DFT results

| Formula | Symmetry | Method | Formation energy [eV per atom] | measured |
|---|---|---|---|---|
| cubic barium calcium tungstate | - | r2SCAN+U | -3.07 | - |
| LaIn8Ga16Al7O48 | C2 | r2SCANh | -2.31 | - |
| InAsSe | No. 6 | r2SCAN+rVV10 | -0.38 | - |
| monoclinic zinc diarsenide | - | r2SCAN+rVV10 | -0.20 | formation enthalpy -7.6 kcal/mol (298 K) |
| Heusler YPd2In | - | DFT-PBEsol | -0.84 | - |
| La2AlSb4 | P-4m2 | r2SCAN+rVV10 | -0.92 | - |
| MgRuB | No. 62 | DFT (r2SCAN) | -0.18 | - |
| LiNiFeO4 | No. 2 | DFT (r2SCAN) | -1.50 | - |